| Crystal | Space group | System | Functional | Remark | Result |
|---|---|---|---|---|---|
| alpha-aluminium trifluoride | - | copper interstitial defect (Cu_{i}) | DD-RSH-CAM | a lower state may be missing; less sure for a partly filled d or f shell; the host's gap may be too wide; this method missed its lab check | transition level above valence band (+2/+1) 7.09 eV; transition level below conduction band (+2/+1) 8.43 eV; transition level above valence band (+1/0) 12.83 eV; transition level below conduction band (+1/0) 2.68 eV; transition level above valence band (0/-1) 13.33 eV; transition level below conduction band (0/-1) 2.19 eV |
| hafnium zirconate | Cmmm | titanium substituting for zirconium (TiZr) | r2SCAN with HSE06 band edges + a polaron self-interaction correction | less sure for a partly filled d or f shell; a charge may not be stable; the host's gap may be too narrow; this method missed its lab check | transition level above valence band (+1/0) 0.60 eV; transition level below conduction band (+1/0) 4.70 eV |
| m-hafnium(IV) oxide | - | lithium substituting for hafnium (LiHf), total magnetization (μB): 3 for q = +2, 2 for q = +1 | HISS | the same atoms are lower as another defect; the spin is unsure; the host itself traps this carrier about as well; this method missed its lab check | transition level above valence band (+2/+1) 0.75 eV; transition level below conduction band (+2/+1) 5.82 eV |
| 3C-SiC | F-43m | Li on Si's site | DD-RSH-CAM | a charge may not be stable | transition level above valence band (-2/-3) 2.36 eV; transition level below conduction band (-2/-3) 0.09 eV |
| alpha-quartz silicon(IV) oxide | P3221 | silver substituting for silicon (AgSi), ground-state configuration in each charge state | hybrid DFT (HSE06) | not checked against measurements | transition level above valence band (-1/-2) 4.58 eV |
| indium gallium zinc oxide | P2/m | vacancy–hydrogen complex (V_{Zn}–H_{i}), cation-ordered structure, total magnetic moment 1 μB for q = +2 and 0 μB for q = +1 | DD-r2SCAN | - | transition level above valence band (+2/+1) 0.94 eV; transition level below conduction band (+2/+1) 3.14 eV |
| monoclinic gallium sesquioxide | - | carbon–hydrogen complex (C_{O}–H_{i}), ground-state configuration in each charge state | DD-r2SCAN | its two charges lie on unlike sites or axes; not checked against measurements | transition level above valence band (+1/-1) 3.25 eV; pressure coefficient of the transition level's height above the valence band (+1/-1) 0 meV/GPa; pressure coefficient of the transition level's depth below the conduction band (+1/-1) 45 meV/GPa |
| 2H-moly disulfide | - | silicon substituting for sulfur (SiS) | r2SCAN+rVV10 with HSE06 band edges | - | transition level above valence band (-1/-2) 1.14 eV; transition level below conduction band (-1/-2) 0.34 eV |
| interstitial Mn inside the layer in free-standing monolayer 2H-WS2 | - | - | hybrid DFT (HSE06) | the same atoms are lower as another defect; such values missed their lab check | transition level above valence band (-1/-2) 2.66 eV; transition level below conduction band (-1/-2) -0.30 eV; transition level relative to the vacuum level (-1/-2) -3.45 eV |
| bixbyite diindium trioxide | - | nickel substituting for indium (NiIn), 6-fold O-coordinated In site, mean distance 2.18 Å, total magnetic moment 1 μB for q = 0 and 2 μB for q = -1 | HISS | this method missed its lab check | transition level above valence band (0/-1) 1.52 eV; transition level below conduction band (0/-1) 2.02 eV |
| cubic yttrium sesquioxide | - | hafnium substituting for yttrium (HfY), ground-state configuration in each charge state | hybrid DFT (HSE06) | its two charges lie on unlike sites or axes; not checked against measurements | transition level above valence band (+1/0) 5.20 eV; pressure coefficient of the transition level's height above the valence band (+1/0) 19 meV/GPa; pressure coefficient of the transition level's depth below the conduction band (+1/0) 10 meV/GPa |
| copper atom replacing hafnium in a free-standing 1T-HfS2 monolayer | - | - | rev-vdW-DF2 | such values missed their lab check | transition level above valence band (+1/0) -0.02 eV; transition level below conduction band (+1/0) 1.24 eV; transition level relative to the vacuum level (+1/0) -6.54 eV; transition level above valence band (0/-1) 0.13 eV; transition level below conduction band (0/-1) 1.09 eV; transition level relative to the vacuum level (0/-1) -6.39 eV |
| W-site Na in free-standing 2H-WSe2 single layer | - | - | hybrid DFT (HSE06) | such values missed their lab check | transition level above valence band (+1/0) 0.16 eV; transition level below conduction band (+1/0) 1.92 eV; transition level relative to the vacuum level (+1/0) -5.32 eV; transition level above valence band (0/-1) 1.00 eV; transition level below conduction band (0/-1) 1.07 eV; transition level relative to the vacuum level (0/-1) -4.47 eV |
| silicon carbodiimide nitride | Aea2 | aluminum interstitial defect (Al_{i}) | hybrid DFT (HSE06) | a lower state may be missing; a charge may not be stable; the carriers may be the host's own; the host's gap may be too narrow; this method missed its lab check | transition level above valence band (-3/-4) 5.69 eV; transition level below conduction band (-3/-4) 0.12 eV |
| free-standing InSe monolayer with an Bi adatom | - | - | r2SCAN+rVV10 | the carrier is lower when delocalised; the same atoms are lower as another defect; such values missed their lab check | transition level above valence band (0/-1) 2.48 eV; transition level below conduction band (0/-1) -0.41 eV; transition level relative to the vacuum level (0/-1) -3.79 eV |
| hexagonal boron nitride | - | potassium interstitial defect (K_{i}) | DD-RSH-CAM | a lower state may be missing; this method missed its lab check | transition level above valence band (+1/0) 5.93 eV; transition level below conduction band (+1/0) 0.80 eV |
| B1 magnesium monoxide | - | phosphorus interstitial defect (P_{i}) | r2SCAN with HSE06 band edges | a lower state may be missing; the host's gap may be too narrow | transition level above valence band (0/-1) 4.01 eV; transition level below conduction band (0/-1) 2.53 eV |
| zincblende SiGe | - | gallium–vacancy complex (GaSi–VSi), alloy with ordered site occupancy, spin-only moment 1 μ_B at charge state -2, 0 μ_B at charge state -3 | DD-r2SCAN | the same atoms are lower as another defect; the pair isn't bound at some charges | transition level above valence band (-2/-3) 1.04 eV; transition level below conduction band (-2/-3) 0.06 eV |
| alpha-quartz germanium(IV) oxide | - | titanium interstitial defect (Ti_{i}) | hybrid DFT (HSE06) | a lower state may be missing; less sure for a partly filled d or f shell; the host's gap may be too narrow; this method missed its lab check | transition level above valence band (+1/0) 4.57 eV; transition level below conduction band (+1/0) 1.28 eV |
| rutile SnO2 | P42/mnm | interstitial Na | DD-RSH-CAM + a hydrogenic model with r2SCAN's band mass | a lower state may be missing; the host's gap may be too wide; this method missed its lab check | transition level above valence band (+1/0) 4.12 eV; transition level below conduction band (+1/0) 0.03 eV |
| β-trisilicon tetranitride | P63/m | nitrogen vacancy (VN), 3-fold Si-coordinated N site, mean distance 1.73 Å, total magnetic moment 0 μB for q = +1 and 1 μB for q = 0 | HISS | this method missed its lab check | transition level above valence band (+1/0) 3.37 eV; transition level below conduction band (+1/0) 3.25 eV |
| normal spinel magnesium aluminium oxide | - | gallium substituting for aluminum (GaAl) | r2SCAN with HSE06 band edges | a charge may not be stable; the host's gap may be too narrow | transition level above valence band (0/-2) 7.07 eV; transition level below conduction band (0/-2) 0.12 eV |
| diamond (carbon) | - | palladium interstitial defect (Pd_{i}) | r2SCAN with HSE06 band edges | a lower state may be missing; not converged with the cell's size; less sure for a partly filled d or f shell; an unsure finite-size correction; the host's gap may be too narrow | transition level above valence band (+2/+1) 0.54 eV; transition level below conduction band (+2/+1) 4.75 eV |
| B-Ta2O5 | C2/c | interstitial Au | G₀W₀@r2SCAN + r2SCAN relaxation energies | a lower state may be missing; spin-orbit coupling matters here, and is left out; less sure for a partly filled d or f shell; an unsure finite-size correction; the host's gap is unsure; not converged with the cell's size; not checked against measurements | transition level above valence band (+5/+3) 1.00 eV |
| Re_Mo–H_ad defect pair in a free-standing trigonal-prismatic (2H) MoTe2 monolayer | - | - | dielectric-dependent range-separated hybrid r2SCAN | the same atoms are lower as another defect; such values missed their lab check | transition level above valence band (+2/+1) 0.34 eV; transition level below conduction band (+2/+1) 1.56 eV; transition level relative to the vacuum level (+2/+1) -5.06 eV; transition level above valence band (+1/0) 0.96 eV; transition level below conduction band (+1/0) 0.94 eV; transition level relative to the vacuum level (+1/0) -4.44 eV |
| beta-MoSi2 | P6222 | Bi on Si's site | r2SCAN with HSE06 band edges + a hydrogenic model with r2SCAN's band mass | an unsure finite-size correction; spin-orbit coupling matters here, and is left out; this method missed its lab check | transition level above valence band (+1/0) 0.54 eV; transition level below conduction band (+1/0) 0.00 eV |
| alpha-aluminum(III) oxide | - | palladium substituting for aluminum (PdAl) | hybrid DFT (HSE06) | less sure for a partly filled d or f shell; the host's gap may be too narrow | transition level above valence band (-2/-3) 6.66 eV; transition level below conduction band (-2/-3) 1.45 eV |
| α-germanium(II) selenide | Pnma | copper substituting for germanium (CuGe) | hybrid DFT (HSE06) | may be too deep; less sure for a partly filled d or f shell; this method missed its lab check | transition level above valence band (0/-1) 0.06 eV; transition level below conduction band (0/-1) 1.31 eV |
| hexagonal lanthanum sesquioxide | P-3m1 | molybdenum interstitial defect (Mo_{i}) | DD-RSH-CAM | a lower state may be missing; less sure for a partly filled d or f shell; r2SCAN misplaces the host's 4f levels; an unsure finite-size correction; a charge may not be stable; the host's gap may be too wide; this method missed its lab check | transition level above valence band (+6/+5) 2.21 eV; transition level below conduction band (+6/+5) 4.07 eV |
| As on S's site in free-standing monolayer 1T-SnS2 | - | - | r2SCAN+rVV10 + SOC | one charge is never the lowest in HSE06 (negative U); such values missed their lab check | transition level above valence band (+1/0) 0.86 eV; transition level below conduction band (+1/0) 1.09 eV; transition level relative to the vacuum level (+1/0) -6.25 eV; transition level above valence band (0/-1) 1.00 eV; transition level below conduction band (0/-1) 0.96 eV; transition level relative to the vacuum level (0/-1) -6.11 eV |
| monoclinic zirconium(IV) oxide | - | tellurium substituting for oxygen (TeO), 4-fold Zr-coordinated O site, mean distance 2.21 Å, total magnetic moment 0 μB for q = +6 and 1 μB for q = +5 | HISS | it has rearranged away from the named sites; one charge is never the lowest (negative U); an unsure charge correction; this method missed its lab check | transition level above valence band (+6/+5) 2.23 eV; transition level below conduction band (+6/+5) 3.90 eV |
| cristobalite-like GeSe2 | I-42d | Mo on Ge's site | hybrid DFT (HSE06) | less sure for a partly filled d or f shell; a charge may not be stable; the host's gap may be too narrow | transition level above valence band (0/-1) 1.74 eV; transition level below conduction band (0/-1) 0.73 eV; transition level above valence band (-1/-2) 1.84 eV; transition level below conduction band (-1/-2) 0.64 eV |